crystal; space group; system; expt.; theory; remark; result
Tl₂PbZrS₄; No. 15; neutral Li interstitial, 32 atoms per supercell; -; HSE06; -; "calculated maximum gap around the Fermi energy 1.394 eV; calculated energy separation between the highest filled and lowest empty states 0.000 eV"
Cd2HgSe3; R3; Ga substituting for Cd (site 2 of 2), 1 in 8; -; HSE06; -; "calculated maximum gap around the Fermi energy 0.353 eV; calculated energy separation between the highest filled and lowest empty states 0.000 eV"
Tl3BS3; P21/m; Br substituting for S (site 2 of 2), 1 in 12; -; HSE06; -; "calculated maximum gap around the Fermi energy 1.474 eV; calculated energy separation between the highest filled and lowest empty states 0.000 eV"
Sc₃In₂AlN₆; No. 10; neutral missing In atom, 24 atoms per supercell; -; HSE06; doubtful: the moment doesn't fit the electron count, so bands are partly filled on this k-mesh; "calculated maximum gap around the Fermi energy 0.943 eV; calculated energy separation between the highest filled and lowest empty states 0.000 eV; total spin magnetic moment of the cell 2.75 μ_B; largest local spin magnetic moment μ_spin 0.409 μ_B"
Ge₂PtSe₂Te₂; -; 2D sheet; -; r²SCAN; -; "calculated maximum gap around the Fermi energy 1.001 eV; calculated energy separation between the highest filled and lowest empty states 1.001 eV"
MgV₂O₆; No. 12; -; -; r²SCANh; -; "calculated maximum gap around the Fermi energy 3.836 eV; calculated energy separation between the highest filled and lowest empty states 3.836 eV"
monoclinic As₂Te₃; -; substitutional vanadium on the As site (6-fold site), 1/12 substitution; undoped As2Te3 (monoclinic, C2/m): band gap = 1.0 eV (0 K); DSH; doubtful; "calculated maximum gap around the Fermi energy 0.943 eV; calculated energy separation between the highest filled and lowest empty states 0.943 eV"
HfSn₃O₈; No. 71; neutral missing Sn atom (site 2 of 2), 24 atoms per supercell; -; r²SCAN; -; "calculated maximum gap around the Fermi energy 1.190 eV; calculated energy separation between the highest filled and lowest empty states 0.543 eV"
W₂Mo₂SSe₇; No. 156; -; -; r²SCAN; -; "calculated maximum gap around the Fermi energy 0.629 eV; calculated energy separation between the highest filled and lowest empty states 0.629 eV"
2H-YCuO₂; No. 194; substitutional Ta on the Y site, 25% Ta-doped; undoped YCuO2 (phase not stated): optical gap = 3.5 eV; HSE06; doubtful; calculated maximum gap around the Fermi energy 0.812 eV
BiGaO₃; No. 62; neutral antisite Ga on the Bi sublattice, 40 atoms per supercell; -; PBEsol; -; "calculated maximum gap around the Fermi energy 2.536 eV; calculated energy separation between the highest filled and lowest empty states 2.536 eV"
ZnAu2F8; P21/c; -; -; HSE06; -; "calculated maximum gap around the Fermi energy 4.120 eV; calculated energy separation between the highest filled and lowest empty states 4.120 eV"